Calculations on Ca$_{2}$HfZrO$_{6}$ (#14) with DFT-r2SCAN yield an effective mass of electrons at an angle of 3° to the normal of the ab plane of 0.78 mₑ, a b-axis electron effective mass of 1.0 mₑ and an effective mass of electrons at an angle of 3° to the crystallographic a axis of 1.3 mₑ.